Formula  Space group  Case  Theory  Remark  ΔEB(Ga 2p) relative to the perfect crystal [eV]
InGaZnO₄ (IGZO)  P2/m, monoclinic  Al_Zn–Oᵢ center, Ga and Zn ordered in rows, charge +1, on the O site with 2 Ga at 1.89 to 1.90 Å and 2 Zn at 1.99 to 2.34 Å, atom: Ga with 4 O at 1.83 to 1.87 Å, 1.9 Å from the defect  HSE06 ΔSCF on r2SCAN geometries  such values missed their lab check, which had only other elements  0.67